According to HSE06 hybrid DFT, an O vacancy with 2 neighboring O replaced by 2 N, near the a-HfO2/a-In2O3 interface (distance from interface 1 into the amorphous HfO2: 5.4 Å) (remark: one site in one model; one charge is only metastable; a nearby site is lower; a lower state of another sort isn't counted; the defect moves or rebonds away from this site; includes a wider rearrangement of the stack; an unsure charge correction; this method missed its lab check) has a transition level above valence band of amorphous In2O3 (+4/+3) of 2.44 eV.